{"compound": "ZrGe", "space_group": "Fm-3m", "system": "(001) surface, 5.4 Å film", "method": "PBE", "density of states within about 0.2 eV of the Fermi level [states/eV per atom]": 0.416}
{"compound": "PtNi2", "system": "(001)-cut slab, about 12 Å thick ({110} on the underlying cubic axes), with Ru for the outermost Ni", "method": "PBEsol", "density of states within about 0.2 eV of the Fermi level [states/eV per atom]": 1.687, "spin polarisation near the Fermi level [%]": -27.71, "largest spin moment on one atom [μB]": 0.647}
{"compound": "CaPd2Ge2(100) surface", "space_group": "I4/mmm", "system": "4.3 Å film", "method": "LDA", "density of states within about 0.2 eV of the Fermi level [states/eV per atom]": 0.725}
{"compound": "TiVGeSi3(100) surface", "space_group": "C2", "system": "4.1 Å film", "method": "PBEsol", "density of states within about 0.2 eV of the Fermi level [states/eV per atom]": 0.528}
{"compound": "C49 HfSi2", "space_group": "Cmcm", "system": "(001) surface, 7.3 Å film", "method": "PBE", "density of states within about 0.2 eV of the Fermi level [states/eV per atom]": 0.354}
{"compound": "CeNi2B2C", "space_group": "I4/mmm", "method": "PBEsol", "density of states within about 0.2 eV of the Fermi level [states/eV per atom]": 0.976}
{"compound": "Mg2Sc", "space_group": "P63/mmc", "method": "AM05", "density of states within about 0.2 eV of the Fermi level [states/eV per atom]": 1.105}
{"compound": "RhSn(001) surface", "space_group": "P213", "system": "5.1 Å film", "method": "PBE", "density of states within about 0.2 eV of the Fermi level [states/eV per atom]": 0.488}
{"compound": "B20 AuBe(001) surface", "system": "7.0 Å film", "method": "PBE", "density of states within about 0.2 eV of the Fermi level [states/eV per atom]": 0.311}
{"compound": "CoNiSi2(010) surface", "space_group": "Pmn21", "system": "5.2 Å film", "method": "PBEsol", "density of states within about 0.2 eV of the Fermi level [states/eV per atom]": 1.005}
{"compound": "LaPd2Sb2(100) surface", "space_group": "P4/nmm", "system": "9.2 Å film", "method": "PBE", "density of states within about 0.2 eV of the Fermi level [states/eV per atom]": 0.495}
{"compound": "Zr2CS MAX phase(11-20) surface", "system": "6.8 Å film", "method": "revPBE", "density of states within about 0.2 eV of the Fermi level [states/eV per atom]": 0.519}
{"compound": "TaNbCN", "space_group": "Pmm2", "method": "PBEsol", "density of states within about 0.2 eV of the Fermi level [states/eV per atom]": 0.382}
{"compound": "CoNiB", "space_group": "Fmmm", "method": "PBEsol", "density of states within about 0.2 eV of the Fermi level [states/eV per atom]": 0.824, "spin polarisation near the Fermi level [%]": -17.20, "largest spin moment on one atom [μB]": 0.577}
{"compound": "γ-TiCu", "space_group": "P4/nmm", "system": "(101) surface, 8.3 Å film", "method": "r2SCAN", "density of states within about 0.2 eV of the Fermi level [states/eV per atom]": 0.894}
{"compound": "ZrLi(100) surface", "space_group": "P4/nmm", "system": "7.5 Å film", "method": "PBEsol", "density of states within about 0.2 eV of the Fermi level [states/eV per atom]": 0.960}